Simulation summary

According to DFT-PBEsol, Au1 Sb1 (space group Pnma, orthorhombic) has a unit cell dimension a of 8.203 Å, a unit cell dimension b of 3.816 Å and a lattice constant c of 5.581 Å.

According to r²SCAN+SOC, As4 Ga7 Hg1 P4 (space group P1, triclinic) (large pair separation) (remark: doubtful: it includes the strain energy of another functional's geometry) has a defect–defect interaction energy (negative if attractive) of -1.215 eV.

At the hybrid DFT (HSE06) level, Ba1 Br1 F1 N2 Sr3 (space group P2/m, monoclinic) shows a ΔE_mix vs. R-3m Ba4N2FBr and R-3m Sr4N2FBr of 10.42 meV/atom.

According to DFT-PBEsol, Hf1 Ni1 Si2 Ta1 (space group C2/m, monoclinic) (remark: without LO-TO splitting) has a highest-frequency Γ mode without LO–TO splitting of 481 cm-1.

At the DFT-PBEsol level, the (100) surface of β-RbCrCl3 (space group C2/m) (6.0 Å film) (remark: not the ground state) shows a magnetization M of 0.80 μ_B/atom.

According to OFR2, the Au1 Pd2 (001) surface (space group C2/c, monoclinic) (t_film = 4.6 Å) (remark: doubtful: it includes the strain energy of another functional's geometry) has a surface energy of 1.34 J/m^2.

According to DFT-PBEsol, Ni substituting for Cu in LaCuZnGa2 (space group I-4m2) (1 in 5) has a density of states within about 0.4 eV of the Fermi energy of 0.500 states/eV per atom.

Experiment gives bulk CdAs2 (I4122) a band gap of 1.0 eV (approximate value, crystalline). According to hybrid DFT (HSE06), the (001) surface of cadmium diarsenide (CdAs2) (space group P21/c, monoclinic) (t_film = 8.2 Å) (remark: doubtful: the cells may differ in a second way, such as a distortion that only some of them made, so their differences needn't come from the stated change) has a calculated band gap of 1.05 eV.

According to PBE0, Al2 Ba1 Se2 Te2 (space group Cccm, orthorhombic) has a calculated widest band gap in the vicinity of the Fermi level of 3.634 eV and a calculated ε(lowest unoccupied) − ε(highest occupied) of 3.634 eV.

According to DFT (r2SCAN), a freestanding sheet of O4 Pt1 Sn1 has a valence band maximum below the vacuum level of 7.69 eV.

According to DFT (r2SCAN), Al1 Si2 Zr2 (space group Immm, orthorhombic) has a density of states within about 0.2 eV of the Fermi energy of 0.414 states/eV per atom.

According to PBEsol+DMFT, H1 Mn1 Ni1 O3 (space group Cmc21, orthorhombic) has a largest long-lived d-shell local moment in the paramagnetic state of 3.903 μB and a max. instantaneous d moment of 3.982 μB.

At the hybrid DFT (HSE06) level, the Ba4 Ca2 Sr3 (100) surface (space group C2/m, monoclinic) (t_film = 9.0 Å) shows a work function φ of 2.26 eV.

According to MACE-MPA-0 (machine-learned potential), the (11-20) surface of Co5Pd3 (space group P3m1) (3.9 Å film) has a surface energy of 1.93 J/m^2.

According to DFT (r2SCAN), Li substituting for Ge in ZrGeO4 (space group I41/a) (1 in 10) has a total spin moment per cell of 3 μB and a maximum atom-resolved spin moment of 0.519 μB.

According to DFT (LDA), Al1 Co1 Si1 (space group P21/m, monoclinic) (remark: doubtful: the average over energy may be far from the value at the Fermi level itself, and can even change the other way) has a density of states within about 0.4 eV of the Fermi energy of 0.455 states/eV per atom.